With GGA-PBEsol, we obtain for Cs2PbBr4 (C2/m) (-1% biaxial strain in the (010) plane) an average volume per atom of 38 A^3/atom. Calculations on HfMoGe2 (Imm2, no. 44) with WC yield a near-Fermi-level density of states (DOS, window half-width ≈ 0.2 eV) of 0.888 states/eV per atom and an average electron speed at the Fermi level of 2.375 10⁵ m/s. With WC, we obtain for CrB (Cmcm) a near-Fermi-level density of states (DOS, window half-width ≈ 0.2 eV) of 0.664 states/eV per atom and an average electron speed at the Fermi level of 3.413 10⁵ m/s. Calculations on Li2LaAlO4 (I-42m, no. 121) (+2.4% biaxial strain parallel to (110), zero out-of-plane strain) with GGA-PBEsol (remark: without LO-TO splitting) yield a maximum zone-center phonon frequency (no LO-TO splitting) of 651 cm⁻¹.